Calculated properties

Task: estimate the r2SCAN+D3(BJ) result for AsBi<sub>7</sub>S<sub>12</sub> [Pm, no. 6].
Answer: highest zone-centre vibration of the computed cell 363.5 cm⁻¹

Q: What does MACE-MPA-0 (machine-learned potential) give for La<sub>3</sub>FeBi intermetallic [R3m, no. 160] (remark: without LO-TO splitting)?
A: The highest zone-center phonon is 111 cm⁻¹.